{"formula": "InP", "sg": "F-43m", "case": "ordered alloy with Si substituting for 1 of 8 In atoms, neutral In7SiP8 supercell, space group F-43m, uniaxial tension along [111], all other stress components relaxed", "xc": "RPBE", "true tensile stress (at 1% tensile strain) [GPa]": 0.68, "true tensile stress (at 2.5% tensile strain) [GPa]": 1.74, "true tensile stress (at 5% tensile strain) [GPa]": 3.62, "true tensile stress (at 7.5% tensile strain) [GPa]": 5.36, "true tensile stress (at 10% tensile strain) [GPa]": 6.88, "true tensile stress (at 12.5% tensile strain) [GPa]": 8.02}
{"formula": "RhAl", "sg": "Pm-3m", "case": "stretched along [111], otherwise unconstrained", "xc": "r²SCAN", "remark": "past the first instability in r2SCAN", "true tensile stress (at 17.5% tensile strain) [GPa]": 22.7, "true tensile stress (at 20% tensile strain) [GPa]": 23.1, "true tensile stress (at 22.5% tensile strain) [GPa]": 23.3, "true tensile stress (at 25% tensile strain) [GPa]": 23.2, "true tensile stress (at 27.5% tensile strain) [GPa]": 23.0, "true tensile stress (at 30% tensile strain) [GPa]": 22.6}
{"formula": "ZrN", "sg": "Fm-3m", "case": "[111] tensile test at a constant confining pressure of 4 GPa, other stresses relaxed, stress and strain measured from the hydrostatically compressed state", "xc": "RPBE", "true tensile stress (at 15% tensile strain) [GPa]": 44.7, "true tensile stress (at 17.5% tensile strain) [GPa]": 51.4, "true tensile stress (at 20% tensile strain) [GPa]": 57.7}
{"formula": "WS2", "sg": "P63/mmc", "case": "2H, tensile loading ∥ [0001], uniaxial stress state", "xc": "r2SCAN+rVV10", "true tensile stress (at 12.5% tensile strain) [GPa]": 1.74}
{"formula": "Mo3Al", "sg": "Pm-3n", "case": "Cr3Si-type phase, stretched in the [100] direction under uniaxial stress conditions", "xc": "GGA-PBEsol", "remark": "past the first instability in r2SCAN", "true tensile stress (at 35% tensile strain) [GPa]": 40.2}
{"formula": "BaF2", "sg": "Fm-3m", "case": "fluorite-type structure, in tension along [100], other stresses relaxed", "xc": "r²SCAN", "true tensile stress (at 1% tensile strain) [GPa]": 0.65, "true tensile stress (at 2.5% tensile strain) [GPa]": 1.65, "true tensile stress (at 5% tensile strain) [GPa]": 3.37, "true tensile stress (at 7.5% tensile strain) [GPa]": 5.13, "true tensile stress (at 10% tensile strain) [GPa]": 6.99, "true tensile stress (at 12.5% tensile strain) [GPa]": 8.92}
{"formula": "WC", "sg": "P-6m2", "case": "isostructural with WC, tensile axis [2-1-10], superposed isotropic pressure held at 8 GPa, remaining stresses relaxed, stress and strain with respect to the hydrostatically compressed crystal", "xc": "RPBE", "true tensile stress (at 15% tensile strain) [GPa]": 57.4, "true tensile stress (at 17.5% tensile strain) [GPa]": 61.5, "true tensile stress (at 20% tensile strain) [GPa]": 64.3, "true tensile stress (at 22.5% tensile strain) [GPa]": 65.3, "true tensile stress (at 25% tensile strain) [GPa]": 64.9}
{"formula": "IrSi", "sg": "Pnma", "case": "MnP-type, b < a < c, uniaxial tension along [010], all other stress components relaxed", "xc": "GGA-PBEsol", "true tensile stress (at 15% tensile strain) [GPa]": 9.58}
{"formula": "TiAl", "sg": "P4/mmm", "case": "L1_0 phase strained along the normal of (110) with the in-plane dimensions held fixed", "xc": "RPBE", "true tensile stress (at 1.2% tensile strain) [GPa]": 2.16, "true tensile stress (at 3% tensile strain) [GPa]": 5.07, "true tensile stress (at 6% tensile strain) [GPa]": 9.02, "true tensile stress (at 9% tensile strain) [GPa]": 12.1}
{"formula": "GaN", "sg": "P63mc", "case": "ordered alloy with B on 1 of 8 Ga sites, wurtzite structure, neutral Ga7BN8 cell of symmetry P3m1, in tension along [0001], other stresses relaxed", "xc": "r²SCAN", "true tensile stress (at 8.4% tensile strain) [GPa]": 25.5, "true tensile stress (at 8.8% tensile strain) [GPa]": 24.2, "true tensile stress (at 10% tensile strain) [GPa]": 20.6}
{"formula": "W", "sg": "Im-3m", "case": "ordered alloy with Os substituting for 1 of 16 W atoms, W15Os (Pm-3m), neutral cell, [100] uniaxial tension with lateral and shear stresses relaxed", "xc": "RPBE", "true tensile stress (at 13.8% tensile strain) [GPa]": 23.6, "true tensile stress (at 15% tensile strain) [GPa]": 22.6}
{"formula": "Co", "sg": "P63/mmc", "case": "strained along the (11-20) plane normal, no lateral cell relaxation", "xc": "GGA-PBEsol", "remark": "past the first instability in PBEsol", "true tensile stress (at 48% tensile strain) [GPa]": 34.5, "true tensile stress (at 49.5% tensile strain) [GPa]": 34.6, "true tensile stress (at 50.2% tensile strain) [GPa]": 34.7, "true tensile stress (at 51% tensile strain) [GPa]": 34.6, "true tensile stress (at 54% tensile strain) [GPa]": 34.7, "true tensile stress (at 57% tensile strain) [GPa]": 34.5}
{"formula": "CuAl2", "sg": "I4/mcm", "case": "C16 phase, under uniaxial tensile stress along [001]", "xc": "RPBE", "true tensile stress (at 1% tensile strain) [GPa]": 1.32, "true tensile stress (at 2.5% tensile strain) [GPa]": 2.94, "true tensile stress (at 5% tensile strain) [GPa]": 5.21, "true tensile stress (at 7.5% tensile strain) [GPa]": 5.71, "true tensile stress (at 8.8% tensile strain) [GPa]": 5.90, "true tensile stress (at 10% tensile strain) [GPa]": 6.72}
{"formula": "NbC", "sg": "Fm-3m", "case": "stretched along [111], otherwise unconstrained", "xc": "r²SCAN", "true tensile stress (at 1% tensile strain) [GPa]": 4.55, "true tensile stress (at 2.5% tensile strain) [GPa]": 11.3, "true tensile stress (at 5% tensile strain) [GPa]": 22.2, "true tensile stress (at 7.5% tensile strain) [GPa]": 32.2, "true tensile stress (at 10% tensile strain) [GPa]": 41.6}
{"formula": "PtAl2", "sg": "Fm-3m", "case": "fluorite-type structure, in uniaxial strain normal to (100), lateral lattice held", "xc": "GGA-PBEsol", "remark": "past the first instability in r2SCAN", "true tensile stress (at 45% tensile strain) [GPa]": 31.4, "true tensile stress (at 48% tensile strain) [GPa]": 31.4, "true tensile stress (at 51% tensile strain) [GPa]": 31.2, "true tensile stress (at 54% tensile strain) [GPa]": 30.8, "true tensile stress (at 57% tensile strain) [GPa]": 30.4}
{"formula": "BAs", "sg": "F-43m", "case": "stretched along [210], otherwise unconstrained", "xc": "GGA-PBEsol", "true tensile stress (at 15% tensile strain) [GPa]": 30.1, "true tensile stress (at 17.5% tensile strain) [GPa]": 32.4, "true tensile stress (at 20% tensile strain) [GPa]": 34.0, "true tensile stress (at 22.5% tensile strain) [GPa]": 34.7, "true tensile stress (at 25% tensile strain) [GPa]": 34.5, "true tensile stress (at 27.5% tensile strain) [GPa]": 33.9}
{"formula": "AlAs", "sg": "F-43m", "case": "[100] tensile test at a constant confining pressure of 8 GPa, other stresses relaxed, stress and strain measured from the hydrostatically compressed state", "xc": "r²SCAN", "true tensile stress (at 1% tensile strain) [GPa]": 0.83, "true tensile stress (at 2.5% tensile strain) [GPa]": 2.15, "true tensile stress (at 5% tensile strain) [GPa]": 4.60, "true tensile stress (at 7.5% tensile strain) [GPa]": 7.28, "true tensile stress (at 10% tensile strain) [GPa]": 10.2, "true tensile stress (at 12.5% tensile strain) [GPa]": 13.2}
{"formula": "MoP", "sg": "P-6m2", "case": "WC-type phase, stretched in the [0001] direction under uniaxial stress conditions", "xc": "GGA-PBEsol", "remark": "past the first instability in r2SCAN", "true tensile stress (at 17.5% tensile strain) [GPa]": 34.2, "true tensile stress (at 20% tensile strain) [GPa]": 36.5, "true tensile stress (at 22.5% tensile strain) [GPa]": 39.1, "true tensile stress (at 25% tensile strain) [GPa]": 42.1, "true tensile stress (at 27.5% tensile strain) [GPa]": 44.5, "true tensile stress (at 30% tensile strain) [GPa]": 47.4}
{"formula": "Mo", "sg": "Im-3m", "case": "ordered alloy with Al substituting for 1 of 16 Mo atoms, Mo15Al (Pm-3m), neutral cell, [100] uniaxial tension with lateral and shear stresses relaxed", "xc": "r²SCAN", "true tensile stress (at 13.6% tensile strain) [GPa]": 27.2, "true tensile stress (at 15% tensile strain) [GPa]": 26.9, "true tensile stress (at 17.5% tensile strain) [GPa]": 24.8}
{"formula": "NiAl", "sg": "Pm-3m", "case": "uniaxial tension along [100] superimposed on a constant hydrostatic tensile stress of 2 GPa, other stress components relaxed, stress and strain relative to the hydrostatic state", "xc": "GGA-PBEsol", "true tensile stress (at 30% tensile strain) [GPa]": 19.1, "true tensile stress (at 32.5% tensile strain) [GPa]": 22.2, "true tensile stress (at 35% tensile strain) [GPa]": 25.2, "true tensile stress (at 37.5% tensile strain) [GPa]": 28.1}
{"formula": "NiSi", "sg": "Pnma", "case": "MnP structure with b < a < c, strained uniaxially along the (001) normal, no lateral cell relaxation", "xc": "GGA-PBEsol", "remark": "the structure may change to another form before the highest stress; not well converged with the k-mesh, so an early peak may not be real; past the first instability in r2SCAN", "true tensile stress (at 23.2% tensile strain) [GPa]": 22.5, "true tensile stress (at 24% tensile strain) [GPa]": 23.3, "true tensile stress (at 24.8% tensile strain) [GPa]": 24.0, "true tensile stress (at 25.5% tensile strain) [GPa]": 24.7, "true tensile stress (at 27% tensile strain) [GPa]": 26.1, "true tensile stress (at 30% tensile strain) [GPa]": 28.8}
{"formula": "Rh2Si", "sg": "Pnma", "case": "Co2Si-type, b < a < c, uniaxial tension along [100], all other stress components relaxed", "xc": "r²SCAN", "true tensile stress (at 15% tensile strain) [GPa]": 10.2, "true tensile stress (at 17.5% tensile strain) [GPa]": 11.7, "true tensile stress (at 18.8% tensile strain) [GPa]": 11.8, "true tensile stress (at 20% tensile strain) [GPa]": 11.7, "true tensile stress (at 22.5% tensile strain) [GPa]": 10.4}
{"formula": "Re", "sg": "P63/mmc", "case": "in tension along [2-1-10], other stresses relaxed", "xc": "GGA-PBEsol", "remark": "in r2SCAN the structure is unstable, or nearly so, even before it's strained; the structure may change to another form before the highest stress", "true tensile stress (at 10% tensile strain) [GPa]": 21.8, "true tensile stress (at 12.5% tensile strain) [GPa]": 22.8, "true tensile stress (at 14% tensile strain) [GPa]": 23.1, "true tensile stress (at 15% tensile strain) [GPa]": 23.0, "true tensile stress (at 15.6% tensile strain) [GPa]": 22.7, "true tensile stress (at 16.2% tensile strain) [GPa]": 22.1}
{"formula": "Cu", "sg": "Fm-3m", "case": "ordered alloy with Au substituting for 1 of 16 Cu atoms, neutral Cu15Au cell of space group Im-3m, uniaxial tension along [110], other stress components relaxed", "xc": "RPBE", "true tensile stress (at 10% tensile strain) [GPa]": 3.60}